Simulation summary

titanium vanadium indium carbide (TiVInC) (P-3m1) / DFT-PBEsol (remark: without LO-TO splitting) / highest zone-center phonon frequency: 675 cm-1
AgCuSb (F-43m), -4.5% biaxial strain in the (001) plane, other dimensions held / DFT-HSE06 (remark: without LO-TO splitting) / highest zone-center phonon frequency: 214 cm-1
scandium gallium nitride (ScGa5N6) (Cm) / PET-OMAD-S (machine-learned potential) / formation energy: -0.76 eV/atom
CsInO2 (R3m) / DFT-PBEsol / elastic Debye temperature: 297.4 K
ScNbSn intermetallic (P4/nmm) / DFT-r2SCAN / density: 6.559 g/cm³ / mean distance to the nearest neighbour: 2.927 Å / lattice constant a: 4.099 Å / lattice constant c: 7.733 Å / mean distance from the Sn site to its 9 nearest neighbours: 2.947 Å
bismuth scandium oxide (BiScO3) (R3c), in the BiGaO3 lattice / DD-RSH-CAM / calculated band gap: 4.70 eV
ordered In0.25Al0.75As0.25Sb0.75 (Cm), (001) biaxial strain, ε_∥ = +3%, ε_⊥ = 0 / SevenNet-0 (machine-learned potential) / lowest optical phonon at the zone centre (negative if imaginary): 48.84 cm⁻¹
In2Ga2N3Sb (R3m) / v2-sregTM / density of states within about 0.2 eV of the Fermi level: 0.133 states/eV per atom
Al2Se2ClBr (Cm) / BLYP+D3 / volume: 28.6 Å³/atom
zinc cadmium mercury oxide (Zn2Cd3HgO6) (P1) / PBEsol+D3(BJ) (remark: doubtful: it includes the strain energy of another functional's geometry) / formation energy: -1.02 eV/atom
magnesium yttrium carbide (MgY3C) (Pm-3m), +3% [110] uniaxial strain / DFT-HSE06 / calculated band gap: 0.00 eV
Sc2HfPt2 (P-3m1) / DFT-PBEsol / elastic constant C33: 175.5 GPa / elastic constant C44: 52.49 GPa / Drude plasma energy (mean over directions): 3.394 eV / Drude plasma energy (in the basal plane): 3.645 eV / Drude plasma energy (along c): 2.827 eV / resistivity times mean free path, ρλ (mean over directions): 16.81 10⁻¹⁶ Ω m²